- tetragonal ordered MgSn0.5Si0.5As2 (I-4), In replacing Mg (site 2 of 2), on 1 of 10 sublattice sites: hybrid DFT (HSE06) (remark: doubtful: the k-mesh, or the interpolation on it, may be too coarse) substitution energy 1.6 eV
- Ba2TiTaO6 (Fm-3m), Mo substituting for Ta, 1 in 4: DFT (LDA) (remark: doubtful: it includes the strain energy of another functional's geometry) substitution energy 2.9 eV
- monoclinic HgSe3Te3Zn5 (Cm), Bi replacing Te (site 2 of 3), on 1 of 9 sublattice sites: hybrid DFT (HSE06) (remark: doubtful) substitution energy 2.4 eV
- Hf3Ta2NbC6 (P3m1), Zr substituting for Hf (site 2 of 3), 1 in 9: r2SCAN+SOC substitution energy 0.2 eV
- tetragonal scheelite BiO4V, Ag replacing vanadium, on 1 of 4 sublattice sites: hybrid DFT (HSE06) (remark: doubtful: it includes the strain energy of another functional's geometry) substitution energy 12.7 eV
- stannite Cu2ZnGeSe4 (I-42m), Na substituting for Cu, 1 in 8: vdW-DF3-opt2 (remark: doubtful: it includes the strain energy of another functional's geometry) substitution energy -0.9 eV
- wurtzite-derived GeMgN2, Cd replacing Ge, on 1 of 8 sublattice sites: hybrid DFT (HSE06) (remark: doubtful: it includes the strain energy of another functional's geometry) substitution energy 6.3 eV
- orthorhombic ordered CuGa0.5Al0.5O2 (Imm2), Hg replacing Cu (site 2 of 3), on 1 of 8 sublattice sites: DFT-PBEsol substitution energy 1.8 eV
- hexagonal BaMg2 (P6_3/mmc), Ca replacing Ba, on 1 of 12 sublattice sites: DFT-PBEsol substitution energy 0.1 eV
- rhombohedral O6SbSr3 (R-3), Ta replacing Sr (site 1 of 2), on 1 of 12 sublattice sites: DFT-PBEsol substitution energy -7.4 eV
- zinc-blende OZn, Ni replacing Zn, on 1 of 27 sublattice sites: r2SCAN+rVV10 (remark: doubtful: the run may have ended in a false, metastable or unconverged electronic or spin state) substitution energy 2.3 eV
- orthorhombic AlGe4La2Ni3 (C222), Si replacing Ge (site 1 of 3), on 1 of 12 sublattice sites: DFT (LDA) (remark: doubtful: it includes the strain energy of another functional's geometry) substitution energy -0.3 eV
- orthorhombic AsBiSe (Pnma), Sn replacing As, on 1 of 8 sublattice sites: MS1 (remark: doubtful: it includes the strain energy of another functional's geometry) substitution energy 0.4 eV
- chalcopyrite-type Sb2SnZn, Cd replacing Zn, on 1 of 8 sublattice sites: hybrid DFT (HSE06) (remark: doubtful: it includes the strain energy of another functional's geometry) substitution energy 0.2 eV
- 4Ha-Se2Ta, Ga replacing Ta (site 3 of 3), on 1 of 12 sublattice sites: r2SCAN+D3(BJ) substitution energy 2.7 eV
- PdAu3 (P63/mmc), Li substituting for Pd, 1 in 6: DFT-PBEsol (remark: doubtful) substitution energy -1.2 eV
- scheelite GeHfO4, As replacing O, on 1 of 16 sublattice sites: hybrid DFT (HSE06) substitution energy 8.1 eV
- tetragonal OSU (P4/nmm), Br replacing S, on 1 of 8 sublattice sites: hybrid DFT (HSE06) (remark: doubtful: it includes the strain energy of another functional's geometry) substitution energy 0.6 eV
- tetragonal B4Ca2CoRu3 (P-4m2), Pd replacing Ru (site 3 of 3), on 1 of 12 sublattice sites: OFR2 (remark: doubtful: it includes the strain energy of another functional's geometry) substitution energy -0.4 eV
- rhombohedral O8SrTi4 (R-3m), La replacing Sr, on 1 of 4 sublattice sites: DFT (LDA) (remark: doubtful: it includes the strain energy of another functional's geometry) substitution energy -0.5 eV
- MoVS3Se (Pmm2), P substituting for S (site 2 of 3), 1 in 12: HSE06+D3(BJ) substitution energy 1.9 eV
- tetragonal AuPdSc2 (P4/mmm), Zr replacing Sc, on 1 of 16 sublattice sites: DFT (r2SCAN) substitution energy 0.8 eV
- L12 FePd3, Pb replacing Pd, on 1 of 24 sublattice sites: DFT-PBEsol substitution energy 0.4 eV
- monoclinic Be2Cd2S7Zn3 (Cm), Cu replacing Cd (site 2 of 2), on 1 of 6 sublattice sites: DFT-PBEsol (remark: doubtful) substitution energy 1.3 eV